First-principles data

With RPBE, we obtain for the interstitially C-doped Σ17 (1 $\bar{5}$ 5)/($\bar{7}$ $\bar{1}$ 1) asymmetric GB (61.9°) in CoSi$_2$ (C1, fluorite) (site ranked 3 of 107 from the most stable by a learned potential, 0.99 solute atoms per nm²) (remark: not checked against measurements; may depend on the cell's size) a segregation energy ΔE$_{seg}$ from the energetically preferred site in bulk CoSi$_2$ (negative = attractive) of -0.81 eV.